Computed values

crystal & symmetry & case & functional & remark & result \\
\hline
LaYGeI2 & R3m & sheet, 1 layer & DFT-LDA & - & energy of formation -1.48 eV per atom \\
L11 PtAg & R-3m & (10-10) surface, 4.9 Å film & DFT (PBEsol) & doubtful & density of states within about 0.2 eV of the Fermi level 0.739 states/eV per atom \\
TiTaC$_{2}$ & P4/mmm & - & r2SCAN meta-GGA & - & density of states within about 0.4 eV of the Fermi level 0.282 states/eV per atom \\
PdPt$_{5}$GeSi$_{5}$ & P4mm & neutral Si vacancy (VSi) (site 3 of 5), 48-site supercell, all Δμ = 0 relative to the elemental phases & PET-MAD-S 1.6 (machine-learned potential) & - & defect formation energy 0.43 eV \\
BiSb5Se2Te7 & Cm & sheet, 2 layers & r2SCAN+D3(BJ) & - & hole mass (harmonic mean over directions) 1.089 m_e \\
yttrium hexaboride (YB$_{6}$) & Pm$\bar{3}$m & neutral Y vacancy (VY), Y-rich environment, 28 atoms per supercell & r2SCAN meta-GGA & - & defect formation energy 3.00 eV \\
rock-salt hafnium(IV) carbide & Fm$\bar{3}$m & neutral B interstitial defect (B$_{i}$), 32-atom supercell & DFT-LDA & - & density of states within about 0.4 eV of the Fermi level 0.189 states/eV per atom \\
Si$_{2}$CGe (110) & Pmn2$_{1}$ & 9.2 Å thick film & revPBE+D3(BJ) & doubtful: it includes the strain energy of another functional's geometry & surface energy 1.83 J/m² \\